Calculated properties

At the optB88-vdW//rev-vdW-DF2 level, the reaction CH3CH2OH* → CH3CHOH* + H* on Ru(0001) precovered with 2.5 acac per nm² (1.59 nm² cell, acac: acetylacetonate) (remark: the same calculation in rev-vdW-DF2 missed its lab check on clean surfaces' barriers; any barrier to entering the layer is left out) shows a transition-state energy referenced to the vapor-phase reactant of -0.10 eV. According to r²SCAN, MgZnO2:Ce (space group Pmc2₁) with Ce substituting 12.5% of Mg, [Ce_Mg] = 2.6×10²¹ cm⁻³ (chemically ordered alloy, periodic neutral impurities, r2SCAN lattice of the undoped host, spin-orbit coupling neglected) (remark: not checked against measurements) has a mean energy of the lowest majority-spin Ce f level in the conduction band (above the valence band edge) of 3.83 eV, a bottom of the lowest majority-spin Ce f level in the conduction band (above the valence band edge) of 3.66 eV, a top of the lowest majority-spin Ce f level in the conduction band (above the valence band edge) of 4.46 eV, a filling of the lowest majority-spin Ce f level in the conduction band of 79 % and a share on Ce of the lowest majority-spin Ce f level in the conduction band of 87 %. At the HSE06 on r2SCAN geometries level, MgZnO2:Ce (space group Pmc2₁) with Ce substituting 6.25% of Zn, [Ce_Zn] = 1.3×10²¹ cm⁻³ (chemically ordered alloy, periodic neutral impurities, r2SCAN lattice of the undoped host, spin-orbit coupling neglected) (remark: this method missed its lab check) shows a Fermi level relative to the valence band maximum of 4.877 eV, an energy upshift ΔE of the fundamental absorption edge of 1.048 eV, an optical (conductivity) effective mass of electrons of 0.487 m₀ and an intraband plasma frequency of 1.94 eV. At the BEEF-vdW on rev-vdW-DF2 geometries level, an ordered monolayer of the carboxylic acid C12H22O2 (R-COOH → RCOO* + ½ H2, R = undec-10-enyl) on unfunctionalized RuAl(110) (3.19 molecules/nm², 2 per cell) (remark: this kind of calculation missed its lab check; r2SCAN+rVV10's magnetism here may be an artefact; such changes were mostly too negative) shows a work function shift relative to the uncoated surface of -0.68 eV.